## Cr3Te (chromium telluride) [Fm-3m], (110) surface plane, slab thickness = 6.3 Å
DFT (LDA) results
remark: doubtful
mean density of states in a window of roughly ±0.2 eV centred on EF: 1.018 states/eV per atom
spin polarization around the Fermi energy: -29.48 %
largest single-site spin moment (m_max): 1.910 Bohr magnetons

## Ta3CN2(010) slab [Amm2], slab thickness = 9.2 Å
DFT (LDA) results
mean density of states in a window of roughly ±0.2 eV centred on EF: 0.510 states/eV per atom

## tantalum disilicide, film, in (0001) orientation,, ~9 Å thick
revPBE results
mean density of states in a window of roughly ±0.2 eV centred on EF: 0.770 states/eV per atom

## yttrium nickel borocarbide(100) slab [I4/mmm], slab thickness = 7.1 Å
PBE+rVV10L results
mean density of states in a window of roughly ±0.2 eV centred on EF: 0.521 states/eV per atom